DFT results

Calculations on Si DB with Si_2O backbonding near the interface of HfO2/SiO2/Si(001) (0.6 Å into the Si from interface 1, the upper (001) face of Si against SiO2, total charge 0, reaction: Si• + HF → Si-F + H) with r²SCAN (remark: one path at one site in one model; the released atom ends up bonded, not free; not checked against measurements) yield an energy change from the isolated neutral dangling bond and gaseous HF to the initial state of -1.01 eV, an energy of the transition state with respect to the neutral dangling bond plus free HF of 0.72 eV, a formation energy of the final state from the neutral dangling bond and gas-phase HF of -1.00 eV and an asymptotic reaction energy (separated reactants to separated products) of -0.13 eV.
With r2SCAN-D4/SMD//B3LYP-D4 with no outer waters, we obtain for the uptake of one C2H5NO2 molecule by [Sn(OH)4(H2O)2](aq) to produce [Sn(C2H4NO2)(OH)3(H2O)](aq) with loss of 2 H2O (ligand, in any protonation state: glycinate) (remark: not checked against measurements, and ωB97M-V/SMD's mean absolute error on binding constants is 8.1 log units) a log_10 K (25 °C) of 7.6.
With r2SCAN ΔSCF, we obtain for the B_Si–H_i center in silicon (charge 0, atom: B with 1 H at 1.34 Å and 3 Si at 2.07 Å, part of the defect) (remark: such values missed their lab check, which had only other elements; one k-point can split like atoms by about 0.3 eV) a B 1s core-level binding energy shift relative to substitutional B on the Si site in charge state -1 of 0.97 eV, a B 1s BE shift due to initial-state effects, relative to the B-on-Si defect at q = -1 of 0.92 eV and a final-state relaxation contribution to the B 1s BE shift (reference: B on the Si sublattice at charge -1) of 0.05 eV.
With HSE06-D3(BJ)//r2SCAN+rVV10, we obtain for the ligand transfer F* + SiHCl(CH3)2 → Cl* + SiHF(CH3)2, which hands Cl to a top Al atom (originally bonded to 2 O and 2 F) on non-crystalline Al2O3 with 7.2 F atoms per square nanometre (surface area of 1.11 nm² per cell) (remark: not checked against measurements; one patch of a glass that a learned potential made; the surface is metastable, as it has a lower form) a reactant adsorption energy before reaction (negative means binding) of -0.96 eV, an overall reaction energy, separated reactants to separated products of -0.17 eV, a ΔE from separated reactants to adsorbed products, prior to desorption of -0.62 eV and an energy of the desorbed gaseous product relative to its adsorbed state of 0.44 eV.
Calculations on the reaction O-[C4H12NSi]* + HfCp2Me2 → O-Hf(C5H5)2Me* + [C4H12NSi]Me (HfCp2Me2 = bis(cyclopentadienyl)dimethylhafnium) at a full inhibitor layer of bis(dimethylamino)dimethylsilane (bound by SiMe2(NMe2)2 + H* → SiC4H12N* + C2H7N; 1.7 per nm²) on a-HfO2 (6.7 OH/nm²) (A = 1.19 nm² per cell) with optB88-vdW//r2SCAN+rVV10 (remark: not checked against measurements; a higher saddle may lie on the way; from a constrained structure, not a true saddle; one patch of a glass that a learned potential made) yield an apparent barrier (transition state vs. separated reactants) of 2.56 eV and a reaction barrier from the adsorbed state of 3.38 eV.
Calculations on the reaction Ga (second layer) + Si (top layer) → Ga (top layer) + Si (second layer) (direct exchange between the top two layers; the two bonded atoms swap places directly, with no adatom or vacancy to help) on clean Si(001)-2×1 (2.36 nm² cell) with r2SCAN+rVV10 (remark: not checked against measurements; a bare dimer is flat rather than buckled in some state; its electronic state is in doubt) yield a forward activation energy of 1.30 eV, a reverse barrier of 1.87 eV and a max(Ej − Ei) over all states i and later states j of the reaction path of 1.30 eV.
Calculations on a Zn atom (bonded to 5 O; 3.11 Å from the defect) at interstitial H (charge +1; as a hydroxyl; nearest metals Zn at 2.3 Å, Zn at 2.6 Å, In at 2.6 Å, In at 2.6 Å and Ga at 2.8 Å) in amorphous mixed oxide of indium, gallium and zinc in the atomic proportions 5:1:3 with r²SCAN (remark: such values missed their lab check; a learned potential made the glass) yield a C_Q (e²qQ/h) of ⁶⁷Zn of 17.5 MHz and an EFG asymmetry parameter η of 0.20.
Calculations on gaseous HfF4(NHMe2)⁻ (doublet, anion of: (dimethylamine)tetrafluorohafnium) with ωB97X-D3(BJ) (remark: the ion is at best metastable) yield a zero-point vibrational energy of 2.789 eV.
Calculations on a single W adatom on the Ru_0.75Al_0.25 top layer of Ru(0001) with GGA-PBEsol (remark: the same calculation in r2SCAN+rVV10 missed its lab check on metal adatoms; the added element's arrangement is assumed) yield an adatom adsorption energy, E_ads = E(slab+atom) − E(slab) − E(atom) of -7.673 eV.
Calculations on the Sn_Zn–Va_Zn center in zinc oxide (charge +2, spin 1, about Cs symmetry, nucleus: O with 4 Zn at 1.95 to 1.99 Å, 3.02 Å from the atom with the most spin, mean of 2 alike) with DD-PBE0 on HSE06 geometries yield an a_iso(¹⁷O) of -1.92 MHz, an A_dip(¹⁷O) (A∥ = A_iso + 2A_dip) of -3.06 MHz, an electric quadrupole interaction constant eQV_zz/h of O-17 of -0.64 MHz and a ∫(ρ↑ − ρ↓) dV over the atom's Voronoi cell of 0.033 electrons.
Calculations on one W adatom on pristine θ-TaN(0001) with Ta termination with rev-vdW-DF2 (remark: the same calculation in r2SCAN+rVV10 missed its lab check on barriers) yield a minimum activation energy for surface diffusion by hopping of 0.333 eV.
Calculations on SiCl2CH3 on Ni-terminated δ-Ni2Si(100), axes b < a < c with r2SCAN+rVV10//rev-vdW-DF2 (remark: the same calculation in rev-vdW-DF2 missed its lab check) yield an E_form using CH4, SiH4, HCl and H2 gases as references of -3.45 eV.